| crystal | system | functional | remark | Ga 2p3/2 binding energy (referenced to the vacuum level of the adsorbate-free surface, calibrated to one measured line) [eV] |
|---|---|---|---|---|
| bare amorphous InGaZnO4 | surface Ga atom (bonded to 3 O, and to F of the adsorbate; 1.6 Å below the adsorbate-free surface's top heavy atom) beside reacted F2 (split into F (on Ga and Zn) and F (on Zn)), coverage 0.86 per nm² | PBEsol ΔSCF on r2SCAN+rVV10 geometries | its lab check passed, but had no case like this; one small patch, and a learned potential made the glass; its calibration, in a metal, may not carry over; other products may be lower | 1122.81 |